{"compound": "Pb₂AlTaO₆", "space_group": "P4/mmm, tetragonal", "method": "DFT-PBE", "mean atomic volume [Å³/atom]": 12.6}
{"compound": "Mn₅CdSe", "space_group": "P4/mmm, tetragonal", "system": "-1.6% biaxial strain in the (001) plane", "method": "DFT-PBEsol", "mean atomic volume [Å³/atom]": 14.0}